Q: What does hybrid DFT (HSE06) give for K2AcSbS4 (#10)?
A: The theoretical direct gap Eg,dir is 2.339 eV.

Task: estimate the r2SCAN+rVV10 result for CrAlSe3 (#36).
Answer: softest optical mode frequency at q = 0 (negative if unstable) 57.45 1/cm

Task: estimate the r2SCAN+D4 result for Ba4Mg2Sb3As (#8) (remark: doubtful).
Answer: average ε∞ 8.541 and direction-averaged n(0) 2.923

Q: What does evGW0@r2SCAN give for MgHg3Se4 (#215)?
A: The theoretical direct gap Eg,dir is 0.538 eV.

Q: What does DFT (r2SCAN) give for In2AlBSb4 (#38)?
A: The softest optical mode frequency at q = 0 (negative if unstable) is 37.21 1/cm.

Q: What does MACE-MPA-0 (machine-learned potential) give for Sr2PbGeO4 (Pmm2) (remark: doubtful: it relaxed to a cell whose proportions differ from the given one's by over 8%)?
A: The vt (polycrystal) is 1.547 km/s and the elastic Debye temperature θD is 182.4 K.

Task: estimate the r2SCAN+D3(BJ) result for Ba2PdO4 (#65) (remark: doubtful).
Answer: average ε∞ 4.829 and direction-averaged n(0) 2.197

Task: estimate the MACE-MPA-0+D3(BJ) (machine-learned potential) result for In2Si4O11 (#2).
Answer: bulk modulus 75 GPa

Q: What does SG4 give for InGa3SbAs3 (#6)?
A: The highest Γ-point phonon frequency of the simulation cell is 256.6 1/cm and the ΔE_mix vs. Pm InGa3Sb4 and Pm InGa3As4 is 3.938 meV/atom.

Q: What does DFT (PBEsol) give for Mn2GaSi (#123)?
A: The mean atomic volume is 11.9 Å³ per atom.

Task: estimate the DFT (r2SCAN) result for Pd4ZnGaP (#123).
Answer: mean atomic volume 14.7 Å³ per atom

Q: What does TPSS give for CaAl2Se3S (#37)?
A: The harmonic average of the effective mass of holes over crystal directions is 0.661 m₀.

Task: estimate the hybrid DFT (HSE06) result for ZnY2Sc (#123).
Answer: enthalpy of formation -0.14 eV/atom

Q: What does DFT (r2SCAN) give for orthorhombic magnesium silicon nitride (uniaxial [100] strain of +1.2%)?
A: The strain-induced change in total energy is 1.237 meV/atom and the uniaxial stress (+ tensile, − compressive) is 3.139 GPa.

Task: estimate the hybrid DFT (HSE06) result for Si3Sb4 (P63/m).
Answer: theoretical band gap 0.00 eV

Q: What does DFT (r2SCAN) give for Ta2CO (P3m1)?
A: The intrinsic resistivity at 300 K is 57.6 μΩ-cm.

Q: What does WC give for In4PAsSb2 (Amm2) (remark: doubtful: it includes the strain energy of another functional's geometry)?
A: The enthalpy of formation is -0.10 eV/atom.

Task: estimate the Hartree-Fock result for InGa4P2As3 (#160).
Answer: theoretical band gap 7.22 eV

Task: estimate the DFT (PBEsol) result for IrNi (#59) (remark: without LO-TO splitting).
Answer: highest phonon wavenumber at q = 0 (without LO–TO splitting) 262 1/cm

Q: What does DFT (PBEsol) give for Sn2Ge2SSe3 (R3m) (+0.75% uniaxial strain along [11-20]) (remark: doubtful: it relaxed to a cell whose proportions differ from the given one's by over 8%)?
A: The mean atomic volume is 23.4 Å³ per atom.

Q: What does hybrid DFT (HSE06) give for Sc4Ga3N7 (#160)?
A: The me* is 0.45 m₀.

Task: estimate the r2SCAN+D3(BJ)+SOC result for wurtz-stannite Ag2CdSiS4.
Answer: mean atomic volume 21.8 Å³ per atom

Q: What does MS-B86bl give for YZr2Rh3 (#123)?
A: The enthalpy of formation is -0.82 eV/atom.

Q: What does DFT (r2SCAN) give for InAlN2 (#26)?
A: The longest In–neighbour distance in the first coordination sphere is 2.187 angstrom.

Task: estimate the PET-OMat-S (machine-learned potential) result for K2PbSnP2 (#156).
Answer: elastic stiffness coefficient c44 12.25 GPa, Poisson's ratio νH in the Hill approximation 0.242, polycrystalline longitudinal sound velocity 3.230 km/s, vt (polycrystal) 1.884 km/s and elastic Debye temperature θD 197.2 K

Q: What does EAM (force field) give for body-centered cubic molybdenum (+1.6% isotropic strain within the (111) plane)?
A: The strain-induced change in total energy is 10.63 meV/atom and the ⟨σ∥⟩ (tension positive) is 6.746 GPa.

Q: What does hybrid DFT (HSE06) give for FePt5 (Cmmm)?
A: The softest optical mode frequency at q = 0 (negative if unstable) is 96.89 1/cm.

Task: estimate the DFT (LDA) result for Ru2Pd4NiPtGe4 (#121) (remark: doubtful: it includes the strain energy of another functional's geometry).
Answer: ΔE_mix vs. P-4m2 RuPd2NiGe2 and P-4m2 RuPd2PtGe2 10.52 meV/atom

Q: What does DFT (PBEsol) give for In2AsSb (#160)?
A: The mean atomic volume is 31.4 Å³ per atom.

Task: estimate the DFT (PBEsol) result for SrLa2Se4 (#227).
Answer: Poisson's ratio νH in the Hill approximation 0.419

Q: What does DFT (LDA) give for CdSnGe2O6 (R3) (remark: doubtful: it relaxed to a cell whose proportions differ from the given one's by over 8%)?
A: The mean atomic volume is 12.2 Å³ per atom.

Task: estimate the DFT (PBEsol) result for Ga3PAs2 (#119) (+2.4% isotropic strain within the (001) plane) (remark: without LO-TO splitting).
Answer: highest phonon wavenumber at q = 0 (without LO–TO splitting) 334 1/cm